First-principles data

Within GGA-PBE, Fe4 Sr1 Zr1 [F-43m, No. 216] (at 4 gigapascals) (remark: doubtful) is found to have a density of states at the Fermi level of 1.370 states/eV per atom and a spin polarisation near the Fermi level of -54.68 %. Within DFT-LDA, MoReS4 [P-6m2] is found to have a density of states at the Fermi level of 0.547 states/eV per atom. Within r²SCAN, Mn3 Pt1 [P6<sub>3</sub>/mmc, No. 194] (ε_[1-100] = +1.5%, uniaxial) (remark: doubtful) is found to have a density of states at the Fermi level of 0.441 states/eV per atom. B2 NiMn [Pm-3m, No. 221] (at 8 gigapascals) was studied in GGA-PBE, where its density of states at the Fermi level equals 0.801 states/eV per atom, its mean Fermi velocity equals 3.462 10⁵ m/s, its spin polarisation near the Fermi level equals -70.27 % and its largest spin moment on one atom equals 3.353 μB. Within DFT-LDA, Mo1 W3 [Fm-3m, No. 225] (in the unit cell of TaW<sub>3</sub>) (remark: doubtful: the k-mesh, or the interpolation on it, may be too coarse) is found to have a density of states at the Fermi level of 0.544 states/eV per atom and a mean Fermi velocity of 4.941 10⁵ m/s. Within optB86b-vdW, Ir2TlGe2 [P-3m1] is found to have a density of states at the Fermi level of 0.251 states/eV per atom. Within PBE+SOC, Co1 Te1 [P6<sub>3</sub>/mmc, No. 194] ((0001) biaxial strain, ε = +1.5%) is found to have a density of states at the Fermi level of 0.880 states/eV per atom. Si5Ge2CSn2 [Imm2] was studied in r²SCAN, where its density of states at the Fermi level equals 0.124 states/eV per atom.